Computed values

Crystal; Symmetry; System; Method; Remark; Result
In2NP; P3m1; -; GGA-PBE; -; E_f 0.10 eV atom⁻¹
BaCd2P2; P-3m1; -; LDA; -; directional harmonic mean hole mass ⟨1/mh*⟩⁻¹ 0.155 m_0
KLaRu2O6; I-42m; -; GGA-PBEsol; -; "density of electronic states g(E) within roughly 0.2 eV on either side of the Fermi level 0.632 states/eV per atom; spin polarization P close to the Fermi level -14.58 %; largest atomic spin magnetic moment 1.005 μ_B"
Li8SiGeO8; Amm2; ε = +1% along [010], all other strain components zero; GGA-PBE; -; "directional harmonic mean hole mass ⟨1/mh*⟩⁻¹ 2.874 m_0; energy difference ΔE with respect to the unstrained lattice 0.315 meV atom⁻¹; uniaxial stress (+ tensile, − compressive) 1.617 GPa"
BaPtSn; P-6m2; -; GGA-PBEsol; -; "ρ_calc 8.712 g/cm^3; nearest-neighbor distance averaged over all atoms 2.953 Å; cell length a 4.605 Å; cell parameter along the c axis 4.681 Å; average of the 3 shortest interatomic distances from the Sn site 2.659 Å"
Si2GeO6; C222; (010) plane strained biaxially by -1%; GGA-PBEsol; -; average electron effective mass 0.55 m_0
Ti2CN; R-3m; in the Hf2CN lattice; revPBE; -; calculated E_gap 0.00 eV
Mo2S3Se; -; free-standing 2D crystal; LDA; doubtful; directional harmonic mean hole mass ⟨1/mh*⟩⁻¹ 0.605 m_0